First-principles data

## methyl-terminated amorphous SiO2 with residual OH (2.8 Si-CH3 and 1.4 OH per nm²), a model of SiOCH, reaction OH* + Si(nBu)(OH)3 → C4H11O3Si* + H2O (Si(nBu)(OH)3 = butyltrihydroxysilane), 1.45 nm² cell, gas at 10 Pa
transition-state theory on HSE06-D3(BJ)//r2SCAN+rVV10 results
remark: r2SCAN+rVV10 missed its lab check on sticking probabilities; one patch of a glass that a learned potential made; the slab may have a lower form
log10 of the net rate per site in s⁻¹, ignoring competing reactions (150 °C): -7.6
log10 of the net rate per site in s⁻¹, ignoring competing reactions (250 °C): -6.9
log10 of the net rate per site in s⁻¹, ignoring competing reactions (350 °C): -6.4
log10 of the net rate per site in s⁻¹, ignoring competing reactions (450 °C): -6.0

## bare TiN(100), trimethylindium adsorbed on a full inhibitor layer of butanethiol (bound by BuSH → C4H9S* + ½ H2; 5.6 per nm²), less one molecule per cell,, 1.78 nm² cell
transition-state theory on optB88-vdW//r2SCAN+rVV10 results
remark: not checked against measurements; its electronic state is in doubt; the reference layer relaxed to a lower form; with estimated vibrations
log10 of the rate constant of molecular desorption in s⁻¹ (150 °C): 10.9
log10 of the rate constant of molecular desorption in s⁻¹ (250 °C): 11.9
log10 of the rate constant of molecular desorption in s⁻¹ (350 °C): 12.6

## a-HfO2 slab with 6.7 surface OH per nm², reaction [C8H11O2Si]* + HfCp(NMe2)3 → NMe2* + [C8H11O2Si]Hf(C5H5)(NMe2)2* (HfCp(NMe2)3 = (cyclopentadienyl)tris(dimethylamido)hafnium) at a full inhibitor layer of trimethoxy(phenyl)silane (bound by SiPh(OMe)3 + H* → SiC8H11O2* + CH4O; 2.5 per nm²), 1.19 nm² cell, gas at 10 Pa
transition-state theory on rev-vdW-DF2//r2SCAN+rVV10 results
remark: not checked against measurements; from a constrained structure, not a true saddle; one patch of a glass that a learned potential made; with estimated vibrations
Arrhenius activation energy of the reaction from the adsorbed state (250 °C): 4.23 eV
log10 of the rate constant of the reaction from the adsorbed state in s⁻¹ (250 °C): -32.7
log10 of the reaction probability per collision (250 °C): -45.9

## bare Ru(10-10), HfCl4 adsorbed on a full inhibitor layer of aniline (bound by aniline → C6H6N* + ½ H2; 3.3 per nm²), 0.92 nm² cell
r2SCAN+rVV10 results
remark: not checked against measurements; r2SCAN+rVV10's magnetism here may be an artefact
molecular adsorption energy (negative if bound): -0.84 eV